First-principles data

At the DFT (r2SCAN) level, the (111) AlLa3 surface [Pm-3m] (slab: large) shows an adsorption energy of O by r2SCAN of -3.163 eV.
According to DFT (r2SCAN), the (131) CuPrGe2 surface [Cmcm] (slab: large) has an adsorption energy of O by r2SCAN of -0.75 eV.
According to DFT (r2SCAN), the (0001) ordered Mg1.5Hg0.5Rh surface [P-3m1] (slab: large) has an adsorption energy of O by r2SCAN of -0.93 eV, an adsorption energy of CO by r2SCAN of -2.27 eV and an adsorption energy of O less that of CO by r2SCAN of 1.337 eV.
According to DFT (r2SCAN), the (001) surface of V2MnSi6 [C222] (slab: large) has an adsorption energy of O by r2SCAN of -1.04 eV.
According to DFT (r2SCAN), the (10-11) TaN surface [P-62m] has an adsorption energy of O by r2SCAN of -2.346 eV.
According to DFT (r2SCAN), the (100) surface of LaCu3Ru4O12 [Im-3] has an adsorption energy of O by r2SCAN of 1.085 eV, an adsorption energy of OOH by r2SCAN of 2.56 eV and an adsorption energy of O less that of OOH by r2SCAN of -1.47 eV.
According to DFT (r2SCAN), the (102) surface of famatinite Cu3SbS4 [I-42m] has an adsorption energy of O by r2SCAN of 1.95 eV, an adsorption energy of OH by r2SCAN of 0.56 eV and an adsorption energy of O less that of OH by r2SCAN of 1.39 eV.
At the DFT (r2SCAN) level, the (001) surface of Fe7Co4Ga [C2/m] (slab: large) shows an adsorption energy of O by r2SCAN of -0.834 eV.
At the DFT (r2SCAN) level, the (210) GaFe2 surface [Pnma] (remark: relaxed again to a b axis 12% shorter than its try's) shows an adsorption energy of O by r2SCAN of -0.873 eV.
According to DFT (r2SCAN), Pd4Si [Cmmm] (remark: +0.67 eV and +0.20 eV on other faces) has an adsorption energy of O by r2SCAN of 1.27 eV.
At the DFT (r2SCAN) level, the (110) surface of FeNi2 [Immm] shows an adsorption energy of O by r2SCAN of -0.33 eV.
At the DFT (r2SCAN) level, the (010) Ga2CuAsSe2 surface [Cm] (slab: large) shows an adsorption energy of O by r2SCAN of 1.191 eV, an adsorption energy of OOH by r2SCAN of 3.45 eV and an adsorption energy of O less that of OOH by r2SCAN of -2.26 eV.